Calculated properties

| Compound | System | Theory | Remark | Gibbs energy of the second transition state relative to the separated reactants (H transfer, 25 °C) [kJ/mol] |
|---|---|---|---|---|
| acid hydrolysis of the Si-N bond in the silicon oxynitride cluster model Si(OSiH3)2(NH2)-NHSiH3 by aqueous H3O⁺ | with 3 extra explicit water molecules and 1 M etchant, via an associative route | r2SCAN-D4/SMD//B3LYP-D4 | this method missed its lab check; in ωB97M-V/SMD it lies below a neighboring minimum, so is no barrier from that side | 3.0 |